First-principles data

formula  symmetry  functional  result
Sc5HfAl3  P63/mcm  r2SCAN meta-GGA  resistivity–mean free path product along the worst axis 43.4 ×10⁻¹⁶ Ω m²; transport spin polarization 9 %
Au8 La1 Zn4  I4/mmm, #139  r2SCAN meta-GGA  resistivity–mean free path product along the worst axis 13.5 ×10⁻¹⁶ Ω m²
As1 Ba5 I5  C2/m, #12  r2SCAN+rVV10  resistivity–mean free path product along the worst axis 68.5 ×10⁻¹⁶ Ω m²
Au1 C2 Cu1 V4  P-6m2, #187  r2SCAN meta-GGA  resistivity–mean free path product along the worst axis 11.8 ×10⁻¹⁶ Ω m²
Al1 Ba1 Si1  P-6m2, #187  r2SCAN meta-GGA  resistivity–mean free path product along the worst axis 46.7 ×10⁻¹⁶ Ω m²
Pd2TeSe3  C2/m  r2SCAN+rVV10  resistivity–mean free path product along the worst axis 20.2 ×10⁻¹⁶ Ω m²
Pd1 Zn1 Zr6  I4/mmm, #139  r2SCAN meta-GGA  resistivity–mean free path product along the worst axis 29.6 ×10⁻¹⁶ Ω m²
Ga1 Pt1 Ta1  P6_3/mmc, #194  r2SCAN meta-GGA  resistivity–mean free path product along the worst axis 18.0 ×10⁻¹⁶ Ω m²
Ag3 Al1 Y1  P2_1/m, #11  r2SCAN meta-GGA  resistivity–mean free path product along the worst axis 29.1 ×10⁻¹⁶ Ω m²
Co2Te2BrCl  Pmm2  r2SCAN+rVV10  resistivity–mean free path product along the worst axis 788 ×10⁻¹⁶ Ω m²
Ti2Rh5Ge  Pbam  r2SCAN meta-GGA  resistivity–mean free path product along the worst axis 40.3 ×10⁻¹⁶ Ω m²
Hf1 Pd9 Sb2  P4/mmm, #123  r2SCAN meta-GGA  resistivity–mean free path product along the worst axis 43.0 ×10⁻¹⁶ Ω m²